Simulation summary

Within MACE-MPA-0 (machine-learned potential), Ba₂Ca₂SiGeO₈ (space group Pm) (remark: without LO-TO splitting) is found to have a highest-frequency Γ mode without LO–TO splitting of 869 cm^-1.

RhPtZnCd (space group Pmmm) was studied in PBEsol (remark: doubtful), where its average v_F equals 6.409 10⁵ m/s.

HfRh₂Ga (space group Immm) was studied in HSE06, where its mean density of states in a window of roughly ±0.4 eV centred on E_F equals 0.216 states/eV per atom.

Within r2SCAN, In₄AsPSb₂ (space group I-4) (uniaxial strain ε = -1% along [001]) (remark: without LO-TO splitting) is found to have a highest-frequency Γ mode without LO–TO splitting of 300 cm^-1.

Within MACE-MPA-0 (machine-learned potential), trinickel carbide (Ni₃C) (space group R-3c) (+2% axial strain along [11-20] at fixed cross-section) (remark: without LO-TO splitting) is found to have a highest-frequency Γ mode without LO–TO splitting of 602 cm^-1.

Within HSE06, Fr₂Ag₃I₂Br₃ (space group C2/m) is found to have a m_e* of 0.29 m_0.

Within PET-MAD-S 1.6 (machine-learned potential), Mg₂Y₂Au₂AgZn (space group P-4m2) is found to have a bulk modulus of 66 GPa.

Within PBEsol, Fr₂MnI₄Cl₂ (space group I4/mmm) (remark: doubtful: the cell and its end members may not have kept one structure) is found to have a mixing energy relative to Fr₂MnCl₆ and Fr₂MnI₆ in the Fm-3m structure of 10.05 meV per atom.